Simulation summary

- threefold-coordinated Si atom (two Si neighbors, one O neighbor, one dangling bond) near the substrate interface in Si(001)/SiO₂/HfO₂ model 2, 0.5 Å into the Si from interface 1, the upper (001) face of Si against SiO2, total charge 0, reaction: Si• + HF → Si-F + H: DFT (r2SCAN) (remark: one path at one site in one model; the released atom ends up bonded, not free; not checked against measurements) ΔE_TS vs. DB⁰ + HF(g) 0.61 eV, relative energy of the final state (zero: separated neutral dangling bond and HF gas molecule) -2.42 eV